Simulation summary

Task: estimate the GGA-PBE result for Na₂AlInSi₄O₁₂ (#5) ((001) plane strained biaxially by -1.2%).
Answer: reciprocal of the direction-averaged inverse hole effective mass 2.405 mₑ, strain-induced change in total energy 2.369 meV per atom and average in-plane stress (tensile positive) -2.568 GPa

Q: What does BLYP give for In₃GaYN₅ (#160)?
A: The reciprocal of the direction-averaged inverse hole effective mass is 0.419 mₑ.

Task: estimate the GGA-PBE result for SnZnO2 (Pm).
Answer: reciprocal of the direction-averaged inverse hole effective mass 2.363 mₑ

Task: estimate the r²SCAN result for In₅GaN₆ (#146) (remark: doubtful: the gap is so narrow that the bands may be inverted).
Answer: reciprocal of the direction-averaged inverse hole effective mass 0.136 mₑ

Q: What does DFT-LDA give for Na3As-type sodium antimonide?
A: The reciprocal of the direction-averaged inverse hole effective mass is 0.202 mₑ.

Task: estimate the GGA-PBE result for Ge3Si3N8 (Cc) (-1.2% biaxial strain in the (001) plane) (remark: doubtful).
Answer: reciprocal of the direction-averaged inverse hole effective mass 1.475 mₑ

Task: estimate the GGA-PBE result for InAlO₃ (#194).
Answer: reciprocal of the direction-averaged inverse hole effective mass 1.448 mₑ

Task: estimate the GGA-PBEsol result for LuSi₂NbO₈ (#119) (remark: doubtful).
Answer: reciprocal of the direction-averaged inverse hole effective mass 2.283 mₑ

Task: estimate the GGA-PBE result for cesium hexabromostannate (Cs₂SnBr₆) (#225) (lattice fixed to that of Cs₂SnI₆) (remark: doubtful).
Answer: reciprocal of the direction-averaged inverse hole effective mass 2.316 mₑ

Q: What does r²SCAN give for CdHgBe₂S₄ (#156)?
A: The reciprocal of the direction-averaged inverse hole effective mass is 0.625 mₑ, the Hill shear modulus is 28.64 GPa, the Young's modulus (Voigt–Reuss–Hill average) is 75.55 GPa, the C11 is 94.09 GPa and the C12 is 46.61 GPa.

Q: What does GGA-PBEsol give for Cu₄In₃AlO₈ (#10) (remark: doubtful)?
A: The reciprocal of the direction-averaged inverse hole effective mass is 2.827 mₑ.

Task: estimate the PBEsol+D3 result for Bi₃As₅O₁₂ (#1) (remark: doubtful).
Answer: reciprocal of the direction-averaged inverse hole effective mass 3.797 mₑ

Q: What does GFN1-xTB (tight binding) give for SnSi₆C₇ (#160) ((11-20) plane strained biaxially by -2%)?
A: The reciprocal of the direction-averaged inverse hole effective mass is 2.906 mₑ.

Task: estimate the BLYP result for CaSrZr2O6 (P4/mmm) (at 3 GPa) (remark: doubtful).
Answer: reciprocal of the direction-averaged inverse hole effective mass 1.268 mₑ

Q: What does GGA-PBE give for YGa₄AlN₆ (#156)?
A: The reciprocal of the direction-averaged inverse hole effective mass is 0.610 mₑ.

Q: What does GGA-PBEsol give for Cs₃LuBr₆ (#225) (remark: doubtful)?
A: The reciprocal of the direction-averaged inverse hole effective mass is 2.458 mₑ.